Within optB88-vdW//r2SCAN+rVV10, bis(ethylcyclopentadienyl)ruthenium adsorbed on a full inhibitor layer of acetic acid (bound by AcOH → C2H3O2* + ½ H2; 6.8 per nm²), less one molecule per cell, on bare Co(0001) (1.47 nm² cell) (remark: not checked against measurements) is found to have a molecular adsorption energy (negative if bound) of -0.82 eV.
The reaction C4H9S* + H* → BuSH at a full inhibitor layer of butanethiol (bound by BuSH + OH* → C4H9S* + H2O; 3.8 per nm²) on OH-terminated monoclinic HfO$_2$($\bar{1}$11) (2.3 terminal and 2.3 bridging OH nm⁻²) (1.31 nm² supercell) was studied in optB88-vdW//r2SCAN+rVV10 (remark: r2SCAN+rVV10 missed its lab check on layers' densities and losses), where its ΔE$_{rxn}$ to the adsorbed products equals 0.52 eV, its reaction energy after desorption of the gaseous product equals 1.94 eV and its byproduct desorption energy, E$_{des}$ equals 1.42 eV.
Within transition-state theory on r2SCAN+rVV10, the reaction C2H5S* → C2H4 + SH* at a full inhibitor layer of diethyl sulfide (bound by Et2S → C2H5S* + C2H5*; 2.5 per nm²) on bare Ru(0001) slab (1.57 nm² supercell) (remark: this method missed its lab check on layers' densities and losses; the loss may only thin the layer; the reference surface relaxed to a lower form; with estimated vibrations) is found to have a log10 of the net rate per site in s⁻¹ at 150 °C, ignoring competing reactions of -4.4, a log10 of the net rate per site in s⁻¹ at 250 °C, ignoring competing reactions of -1.0, a log10 of the net rate per site in s⁻¹ at 350 °C, ignoring competing reactions of 1.3 and a log10 of the net rate per site in s⁻¹ at 450 °C, ignoring competing reactions of 3.0.
Within transition-state theory on r2SCAN+rVV10, tricarbonyl(trimethylenemethane)ruthenium adsorbed on a full inhibitor layer of hexafluoroacetylacetone (enol) (bound by Hhfac → C5HO2F6* + ½ H2; 2.7 per nm²), less one molecule per cell, on bare Cu(111) slab (A = 1.48 nm², P = 10 Pa) (remark: not checked against measurements; the inhibitors move aside, over an unknown barrier; with estimated vibrations) is found to have a log10 of the equilibrium fractional coverage by the intact molecule at 250 °C, ignoring reactions of -1.5.
Within r2SCAN+rVV10, the reaction Ru(tmm)(CO)3 → Ru(tmm)(CO)2* + CO (Ru(tmm)(CO)3 = tricarbonyl(trimethylenemethane)ruthenium) at a full inhibitor layer of butanethiol (bound by BuSH + NH2* → C4H9S* + NH3; 3.4 per nm²) on Si(100)-(2×1) surface with one NH$_2$ and one H per dimer and all NH$_2$ groups aligned on one side of the row (1.18 nm² supercell) is found to have a reacting Ru···C separation at the transition state of 3.28 angstrom, a reacting Ru···H separation at the transition state of 2.60 angstrom, a reacting Ru···Si separation at the transition state of 4.08 angstrom and a reacting Si···H separation at the transition state of 1.52 angstrom.
HfCl4 adsorbed on a full inhibitor layer of 3-hexyne (bound by hexyne + H* → C6H11*; 2.8 per nm²) on native oxide of Co metal (wurtzite CoO(0001) model, 5.7 bridging OH groups per nm²) (1.40 nm² supercell) was studied in rev-vdW-DF2//r2SCAN+rVV10 (remark: not checked against measurements; this method nearly closes the oxide's gap), where its molecular adsorption energy (negative if bound) equals -0.31 eV.
The reaction O-[C3H9Si]* + MoCl5 → O-MoCl4* + [C3H9Si]Cl at a full inhibitor layer of (dimethylamino)trimethylsilane (bound by SiMe3(NMe2) + H* → SiC3H9* + C2H7N; 2.3 per nm²) on hydroxylated rutile-type SnO$_2$(110) with 4.7 μ1-OH and 4.7 μ2-OH per nm² (A = 1.29 nm², P = 10 Pa) was studied in transition-state theory on HSE06-D3(BJ)//r2SCAN+rVV10 (remark: not checked against measurements; from a constrained structure, not a true saddle; sensitive to the slab's thickness; with estimated vibrations), where its log10 of the rate constant from the adsorbed state in s⁻¹ at 400 °C equals -8.8.
Within transition-state theory on HSE06-D3(BJ)//r2SCAN+rVV10, tricarbonyl(trimethylenemethane)ruthenium adsorbed on a full inhibitor layer of (3-aminopropyl)triethoxysilane (bound by APTES + H* → SiC7H18NO2* + C2H6O; 0.7 per nm²) on methyl-terminated amorphous SiO$_2$ with residual OH (2.8 Si-CH$_3$ and 1.4 OH per nm²), a model of SiOCH (1.45 nm² supercell) (remark: not checked against measurements; one patch of a glass that a learned potential made; the slab may have a lower form; with estimated vibrations) is found to have an activation energy of non-dissociative desorption at 250 °C (Arrhenius) of 0.62 eV, a decadic logarithm of the molecular desorption rate constant in s⁻¹ at 150 °C of 10.2, a decadic logarithm of the molecular desorption rate constant in s⁻¹ at 250 °C of 11.6 and a decadic logarithm of the molecular desorption rate constant in s⁻¹ at 350 °C of 12.6.